Computed values

According to r²SCAN+U, F8 In2 Mn1 (C2/m, No. 12) has an effective mass of electrons of 0.51 m_0.
At the r²SCAN level, the Mössbauer signal from 99Ru nuclei in Mo1 Nb6 Ru1 (Pm-3, No. 200) shows a Ru isomer shift δ (vs. Ru metal) of 0.12 mm/s and a Mössbauer quadrupole coupling of ruthenium of 0.00 mm/s.
According to r²SCAN, In2 Pd8 Zr1 (C2/m, No. 12) has an interband ε2 at 0.5 eV of 92, an interband ε2 at 0.75 eV of 60, an interband ε2 at 1 eV of 36, an interband ε2 at 1.25 eV of 28, an interband ε2 at 1.5 eV of 23 and an interband ε2 at 2 eV of 21.
According to r²SCAN, Ca2 Ga1 Pd1 (P21/m, No. 11) has a D(EF) of 0.50 per eV per atom.
According to r²SCAN, C15 ScAl2 (Fd-3m, No. 227) has a bulk modulus of 95 GPa.
According to r²SCAN+U, Cs2 F12 Pu3 Rb1 (R-3m, No. 166) has a V/N of 24.2 Å^3/atom.
According to r²SCAN, Fe1 Ga1 Ir1 Ta1 (F-43m, No. 216) has a calculated Eg (with SOC) of 0.00 eV.
According to r²SCAN+rVV10, Au4 Bi3 Sn2 (C2/m, No. 12) has an electronic density of states N(EF) with SO coupling of 0.42 per eV per atom.